Simulation summary

Within DFT-r2SCAN, GdMoO4Cl (C2/m) is found to have an electron effective mass m_n* (density of states) of 1.6 m_0, an effective DOS N_c (T = 300 K) of 4.9e+19 cm^-3, an energy difference from the first conduction band to the next with the same spin of 0.28 eV, a m_h* of 1.8 m_0, a density-of-states mass m_d* for holes of 9.9 m_0 and a N_v at 300 K of 7.8e+20 cm^-3.

Within DFT-r2SCAN, CuTi6N4 (Cmcm) is found to have a free-carrier plasma frequency of 2.63 eV, an RMS Fermi velocity of 2.60 ×10⁵ m/s, a ρ_0 × λ of 20.0 ×10⁻¹⁶ Ω m², a minimum unscreened plasma frequency of 2.35 eV, a maximum plasma frequency of 2.98 eV and a ρ × λ (best axis) of 15.8 ×10⁻¹⁶ Ω m².

Within DFT-HSE06, NaLi2Tl3Br6 (C2/m) is found to have a computed min. direct gap of 3.37 eV, a computed E_g^SOC of 2.84 eV and a computed minimum direct band gap with spin-orbit coupling of 3.18 eV.

WMo14Al (P4/mmm) was studied in DFT-r2SCAN, where its number of electrons in occupied 5d states per W atom equals 4.8, its barycentre of the filled part of the W 5d band referenced to the Fermi energy equals -2.94 eV, its number of electrons in occupied 4d states per Mo atom equals 5.2, its barycentre of the filled part of the Mo 4d band referenced to the Fermi energy equals -2.77 eV, its number of electrons in occupied 3p states per Al atom equals 2.3 and its barycentre of the filled part of the Al 3p band referenced to the Fermi energy equals -3.18 eV.

Within r2SCAN+rVV10, NaBaPS4 (P21/m) is found to have an electron effective mass m* of 0.85 m_0.

HfRhGa (P-62m) was studied in DFT-r2SCAN, where its Bader volume averaged over Hf sites equals 13.5 Å^3, its Bader volume averaged over Rh sites equals 20.6 Å^3 and its Bader volume averaged over Ga sites equals 15.5 Å^3.

TiMoS3 (P21/m) was studied in DFT-r2SCAN, where its elastic modulus c46 equals 14.5 GPa.

SrHI2 (C2/m) was studied in r2SCAN + SOC, where its spin splitting of the valence band equals 0.00 meV, its spin-splitting parameter α of the valence band equals 0.00 eV Å, its SOC-induced conduction-band spin splitting equals 0.00 meV and its spin-splitting parameter α of the conduction band equals 0.00 eV Å.

Within r2SCAN shifted to the HSE06 gap, Mg2GaO2(BO3) (Pbam) is found to have a refractive index along the a axis at 589 nm of 1.75, a refractive index at 589 nm for light polarized along b of 1.74 and a refractive index along the c axis at 589 nm of 1.74.

Within r2SCAN + SOC, V2Co2Au (P4/mbm) is found to have a magnetocrystalline anisotropy K of 1.35 MJ/m³ and a magnetocrystalline anisotropy (MCA) of 0.27 meV per magnetic atom.

Within DFT-r2SCAN, Zr6RhSe2 (P-62m) is found to have a σ_abs/V for a small spherical nanoparticle in water at λ = 400–700 nm of 14 μm²/μm³ and a σ_abs/V for a small spherical nanoparticle in water at λ = 700–1350 nm of 3.7 μm²/μm³.

Zr2AuAl2 (P4/mbm) was studied in DFT-r2SCAN, where its number of electrons in occupied 4d states per Zr atom equals 3.1, its barycentre of the filled part of the Zr 4d band referenced to the Fermi energy equals -1.89 eV, its number of electrons in occupied 5d states per Au atom equals 9.5, its barycentre of the filled part of the Au 5d band referenced to the Fermi energy equals -5.52 eV, its number of electrons in occupied 3p states per Al atom equals 2.4 and its barycentre of the filled part of the Al 3p band referenced to the Fermi energy equals -3.02 eV.